First-principles data

## TiWS2Te2 in #187
HSE results
calculated E_g: 0.00 eV

## AgAuCdGeTe4 in I-4
SevenNet-l3i5 (machine-learned potential) results
average volume per atom: 33.1 Å³ per atom

## GaAl3As3Sb in #160
HSE results
ΔH_f: -0.48 eV atom⁻¹

## Re5S6Se4 in #8
r2SCAN+D3(BJ) results
crystallographic density D_x: 8.427 g/cm³
mean nearest-neighbour (NN) spacing: 2.402 angstrom
lattice parameter a: 12.84 angstrom
b: 3.114 angstrom
c-axis lattice parameter: 14.76 angstrom
interaxial angle β in the conventional cell: 106.0 °

## Ti4IrAu in P4/mmm
r²SCAN results
remark: without LO-TO splitting
highest optical phonon frequency at Γ: 342 cm^-1

## ScZrNi4Ga2 in #187
LDA results
average volume per atom: 13.7 Å³ per atom

## Ag3PdNi in #10, P = 4 GPa
GGA-PBEsol results
remark: doubtful
spin polarisation near the Fermi level: -11.43 %
largest atomic spin magnetic moment: 0.134 μ_B

## Hf2ZrVN4 in #156
r²SCAN results
crystallographic density D_x: 10.49 g/cm³
mean nearest-neighbour (NN) spacing: 2.207 angstrom
lattice parameter a: 3.068 angstrom
c-axis lattice parameter: 10.79 angstrom
average distance from the V site to its 6 nearest neighbors: 2.154 angstrom